First-principles data

| formula | space group | theory | result |
|---|---|---|---|
| Mg3Ni5O8 | R-3m, No. 166 | r2SCAN+U | C11 349 GPa; C12 114 GPa; C13 115 GPa; C33 337 GPa; C44 119 GPa; C14 -3.5 GPa |
| IrSbSe4 | C2/m, No. 12 | r2SCAN+rVV10 | C44 52.4 GPa; C55 32.2 GPa; C66 18.2 GPa; C15 -19.4 GPa; C25 -4.3 GPa; C35 -38.3 GPa |
| TiF4 | C2/c, No. 15 | r2SCAN+rVV10 | C44 19.1 GPa; C55 19.3 GPa; C66 7.6 GPa; C15 -8.1 GPa; C25 0.4 GPa; C35 -13.2 GPa |
| ordered Rb3.5Na0.5ZnO3 | P-1, No. 2 | r²SCAN | C44 12.8 GPa; C55 17.8 GPa; C66 9.4 GPa; C14 3.7 GPa; C15 4.7 GPa; C16 1.1 GPa |
| Sc5MgCu6 | Immm, No. 71 | r²SCAN | C11 148 GPa; C12 69.2 GPa; C13 51.7 GPa; C22 129 GPa; C23 68.0 GPa; C33 151 GPa |
| In3SbTe2 | Immm, No. 71 | r2SCAN+rVV10 | C11 87.7 GPa; C12 26.5 GPa; C13 43.9 GPa; C22 111 GPa; C23 29.1 GPa; C33 84.7 GPa |
| Ga5As3Se3 | Pmm2, No. 25 | r2SCAN+rVV10 | C44 35.7 GPa; C55 43.9 GPa; C66 15.3 GPa |
| ZrTi5Zn6 | Immm, No. 71 | r²SCAN | C11 208 GPa; C12 88.6 GPa; C13 26.8 GPa; C22 138 GPa; C23 105 GPa; C33 217 GPa |
| NiAu2InO6 | C2/c, No. 15 | r2SCAN+U | C46 22.2 GPa |
| MnSnO3 | Pnma | r2SCAN+U | C11 337 GPa; C12 120 GPa; C13 136 GPa; C22 288 GPa; C23 113 GPa; C33 284 GPa |
| La2Ni2O5 | C2/c, No. 15 | r2SCAN+U | C44 10.5 GPa; C55 36.2 GPa; C66 68.3 GPa; C15 -4.7 GPa; C25 15.1 GPa; C35 18.7 GPa |
| Ag2CuAsS4 | I-4, No. 82 | r²SCAN | C11 83.9 GPa; C12 60.3 GPa; C13 56.2 GPa; C33 71.3 GPa; C44 17.3 GPa; C66 27.0 GPa |